compound & space group & functional & remark & result \\
\hline
MgNiAu$_6$ & P4/mmm, tetragonal & r²SCAN & - & net spin moment 0.03 Bohr magnetons per atom \\
LaPd$_2$Al$_3$ & P6/mmm, hexagonal & r²SCAN & - & partial DOS of La 5d states at E$_F$ per eV and La atom 0.63; partial DOS of La 4f states at E$_F$ per eV and La atom 0.077; partial DOS of Pd 4d states at E$_F$ per eV and Pd atom 0.19; partial DOS of Al 3p states at E$_F$ per eV and Al atom 0.40 \\
Y$_4$S$_3$ & C2/m, monoclinic & r²SCAN & - & bare plasma frequency ω$_{pl}$ 2.92 eV; rms Fermi velocity ⟨v_F²⟩^(1/2) 4.08 ×10⁵ m/s; electrical resistivity times electron MFP 24.8 ×10⁻¹⁶ Ω m²; smallest intraband plasma frequency 2.49 eV; ω$_p$,max 3.31 eV; resistivity–mean free path product along the best axis 20.7 ×10⁻¹⁶ Ω m² \\
Ca$_2$CuZn$_3$ & Fmmm, orthorhombic & r²SCAN & - & crystallographic density D$_x$ 4.45 g/cm^3 \\
Ag$_3$Br$_2$Cl$_3$ & Cm, monoclinic & HSE & - & calculated energy band gap 0.39 eV \\
Ag3PtCl8 & C222 & r2SCAN+rVV10 & - & μ$_{0M}$ 0.010 T; spin polarisation at the Fermi level -61 % \\
SrMnF5 & C2/c & r2SCAN+U & - & mean-field ordering temperature 96 K; Weiss temperature -95 K; bandwidth of spin-wave excitations 12 meV; highest magnon speed 7.6 km/s; slowest magnon speed 0.12 km/s \\
LaCu$_2$InSi & P4/nmm, tetragonal & r²SCAN & - & perceptual lightness L* 75; CIE 1976 a* coordinate -1; b* (CIELAB color) 1; chroma in the CIE L*a*b* colour space 2 \\
Ti$_4$Nb$_2$In$_2$C & I4/mmm, tetragonal & r²SCAN & - & indium 5p occupation number per atom 2.6; mean energy of the filled indium 5p states measured from the Fermi level -2.37 eV; carbon 2p occupation number per atom 3.3; mean energy of the filled carbon 2p states measured from the Fermi level -3.75 eV \\
Ag5Al2 & C2/m & r²SCAN & - & elastic modulus c$_{11}$ 150 GPa; elastic modulus c$_{12}$ 101 GPa; elastic modulus c$_{13}$ 74.2 GPa; elastic modulus c$_{22}$ 133 GPa; elastic modulus c$_{23}$ 90.9 GPa; elastic modulus c$_{33}$ 160 GPa \\
K$_2$NiSnO$_4$ & C2, monoclinic & r2SCAN+U & - & minimum Ni–O interatomic distance 1.97 Å; minimum Sn–O interatomic distance 1.97 Å; minimum K–O interatomic distance 2.64 Å \\
Sc2Pd4ZnIn & R-3m & r²SCAN & - & formation enthalpy -0.83 eV atom⁻¹ \\
La8Ga2Al & Immm & r²SCAN & - & D(E$_F$) 1.06 per eV per atom \\
RbMnAcBr6 & P-31c & r2SCAN+U+rVV10 & - & formation enthalpy -1.85 eV atom⁻¹ \\
C$_{10}$H$_8$Cl$_2$N$_2$S$_2$Sn & C2/c, monoclinic & r2SCAN+rVV10 & - & formation enthalpy -0.15 eV atom⁻¹ \\
HfPd5Ag2 & I4/mmm & r²SCAN & metallic, and in good metals electrons carry most of the heat & ratio of bulk to shear moduli (K/G) 2.72; compressional wave velocity 4.43 km/s; transverse speed of sound 2.20 km/s; v$_m$ 2.47 km/s; Debye temperature T$_D$ 292 K; lower limit of lattice thermal conductivity 0.77 W/mK \\
K$_3$ScCr$_2$Se$_6$ & C2/m, monoclinic & r²SCAN & - & DOS-weighted average of E − E$_{VBM}$ over occupied Se 4p states -2.26 eV \\
Sc$_2$PdZn$_5$ & Cmcm, orthorhombic & r²SCAN & - & imaginary part of the interband dielectric function at 3 eV 13; imaginary part of the interband dielectric function at 5 eV 7.5 \\
NaTlIBr & R3m & r2SCAN+rVV10 & - & m$_e$* (DOS) 1.5 m0; effective conduction band density of states (300 K) 4.7e+19 cm⁻³; energy distance from the lowest conduction band to the next 1.62 eV; effective mass of holes 0.98 m0; density-of-states mass m$_d$* for holes 1.6 m0; effective density of states for holes at T = 300 K 4.9e+19 cm⁻³ \\
Cs$_2$ZnPo$_2$ & Ibam, orthorhombic & HSE & - & calculated energy band gap 2.15 eV \\
K3Pm3US8 & R-3m & r2SCAN+rVV10 & - & mean atomic volume 28.7 Å³ per atom \\
SrGa$_2$Te$_4$ & I4/m, tetragonal & r2SCAN+rVV10 shifted to the HSE06 gap & - & long-wavelength refractive index 2.85; high-frequency dielectric constant 8.15; refractive index at 589 nm 3.40; optical birefringence (λ → ∞) 0.300; Δn at 589 nm 0.406; direct absorption edge (α = 1 μm⁻¹) 2.25 eV \\
C$_{12}$H$_{16}$CdN$_2$O$_{10}$ & P-1, triclinic & r2SCAN+rVV10 & - & formation enthalpy -0.63 eV atom⁻¹ \\
Ra$_3$Si$_6$O$_{12}$N$_2$ & P-3, trigonal & r²SCAN & - & electron effective mass 0.42 m0 \\
Ni$_{15}$PtAl$_4$ & P4/mmm, tetragonal & r²SCAN & - & mean atomic volume 11.2 Å³ per atom \\
Ba$_2$GaTiS$_5$ & Cmc2$_1$, orthorhombic & r2SCAN+rVV10 & - & E(VB) − E(VB−1) in the spin channel of the valence-band maximum 1.56 eV \\
Mg$_2$InPN$_4$ & Pmn2$_1$, orthorhombic & r²SCAN & - & electron effective mass 0.31 m0 \\
ordered W$_{0.5}$Mo$_{0.5}$Cr & P4/mmm, tetragonal & r²SCAN & - & Fermi-level density of states g(E$_F$) in the presence of SOC 0.46 per eV per atom \\
Ba$_5$Ga$_5$Sb & P-6m2, hexagonal & r²SCAN & - & partial DOS of Ba 5d states at E$_F$ per eV and Ba atom 0.30; partial DOS of Ga 4s states at E$_F$ per eV and Ga atom 0.020; partial DOS of Ga 4p states at E$_F$ per eV and Ga atom 0.14; partial DOS of Sb 5s states at E$_F$ per eV and Sb atom 0.004; partial DOS of Sb 5p states at E$_F$ per eV and Sb atom 0.023 \\
Ca$_3$ThPu$_2$N$_6$ & C2/m, monoclinic & r²SCAN & - & energy above the hull (EAH) 13 meV per atom; E$_{coh}$ per atom 5.45 eV atom⁻¹; crystallographic density D$_x$ 8.14 g/cm^3; energy of formation including the spin-orbit interaction -1.528 eV atom⁻¹ \\
AgCuSbTe$_3$ & P2$_1$/m, monoclinic & r2SCAN+rVV10 & - & mean Bader atomic volume of silver 20.0 Å^3; mean Bader atomic volume of copper 14.5 Å^3; mean Bader atomic volume of antimony 25.1 Å^3; mean Bader atomic volume of tellurium 33.5 Å^3 \\
Mn$_2$Rh & Cmcm, orthorhombic & r²SCAN & - & unscreened intraband plasma energy 3.61 eV; minimum unscreened ħω_p over polarizations 2.22 eV; lowest plasmon frequency 10.57 eV; solar absorptance of an opaque sample 41 %; light transmittance τ$_v$ of a 10 nm layer 15 %; spectral width of the indefinite-permittivity range 0.00 eV \\